Calculated properties

At the hybrid DFT (HSE06) level, the Nb–vacancy complex (Nb_{Zr}–V_{O}) in monoclinic ZrO2 (charge +2, spin 1/2, on the O site with 3 Zr at a mean 2.09 Å, about C1 symmetry, nucleus: Zr with 6 O at 2.04 to 2.24 Å, 3.57 Å from the atom with the most spin) (remark: hardly checked against measurements for such a metal; the isotropic part is numerically unsure by about 3 MHz; the isotropic part lacks core polarization) shows an isotropic ⁹¹Zr hyperfine coupling a of 7.11 MHz.
At the DD-PBE0 on HSE06 geometries level, W on Hf's site in HfZrO4 (Pc) (polar orthorhombic phase, Hf and Zr in alternate (001) planes, charge -1, spin 3/2, about C1 symmetry, nucleus: Zr with 7 O at 2.05 to 2.29 Å, 3.42 Å from the atom with the most spin) (remark: hardly checked against measurements for such a metal; the isotropic part is numerically unsure by about 3 MHz; the isotropic part lacks core polarization) shows an isotropic ⁹¹Zr hyperfine coupling a of -4.54 MHz.